First-principles data

At the GGA-PBEsol level, Ti3HfSi4 (#6) ((001)-plane biaxial strain: +2%) shows a maximum distance from Ti to its first-shell neighbors of 2.803 Å and a strain perpendicular to the (001) plane of -1.659 %. According to GGA-PBE, HfTi2C3 (C2/m) (-1% uniaxial strain along [100]) has a maximum distance from Ti to its first-shell neighbors of 2.246 Å and a strain averaged over the two transverse directions of 0.229 %. According to GGA-PBE, Ti3HfSi3Ge (#6) ((010)-plane biaxial strain: +3.6%) has a maximum distance from Ti to its first-shell neighbors of 2.980 Å and a strain perpendicular to the (010) plane of -2.725 %. At the LDA level, orthorhombic TiBaO3 ((001)-plane biaxial strain: +3.6%) shows a maximum distance from Ti to its first-shell neighbors of 2.143 Å and a strain perpendicular to the (001) plane of -1.640 %. According to r²SCAN, Ti3HfO8 (#65) has a maximum distance from Ti to its first-shell neighbors of 2.015 Å. According to GGA-PBEsol, Ti3VO8 (C2/m) (+0.75% biaxial strain in the (100) plane) has a maximum distance from Ti to its first-shell neighbors of 1.983 Å and a strain perpendicular to the (100) plane of -0.967 %. At the GGA-PBE level, clinopyroxene TiNaSi2O6 (+1.5% axial strain in the [100] direction) shows a maximum distance from Ti to its first-shell neighbors of 2.129 Å and a strain averaged over the two transverse directions of -0.369 %. According to r²SCAN, Al2Ni2CoTi (#38) has a maximum distance from Ti to its first-shell neighbors of 3.115 Å. At the GGA-PBEsol level, Al8Co2TaTi (#44) ((001)-plane biaxial strain: +1%) shows a maximum distance from Ti to its first-shell neighbors of 3.064 Å and a strain perpendicular to the (001) plane of -0.803 %. According to GGA-PBE, HfW2TiO8 (Cmm2) (+1.5% biaxial strain in the (001) plane) has a maximum distance from Ti to its first-shell neighbors of 2.161 Å and a strain perpendicular to the (001) plane of -1.494 %. According to r²SCAN, PdPtTi2Si4 (#6) (-1% axial strain in the [010] direction) has a maximum distance from Ti to its first-shell neighbors of 2.898 Å and a strain averaged over the two transverse directions of 0.457 %. According to r²SCAN, Ti2GeSi3 (#21) (+1.5% axial strain in the [001] direction) has a maximum distance from Ti to its first-shell neighbors of 2.812 Å and a strain averaged over the two transverse directions of -0.236 %.